With RPBE, we obtain for GB self-diffusion in hcp Ru (along the (11-24)[1-100] symmetric tilt GB) (remark: the same calculation in r2SCAN missed its lab check) a formation energy of the Ru vacancy of 1.42 eV and a formation energy of the Ru self-interstitial of 1.26 eV.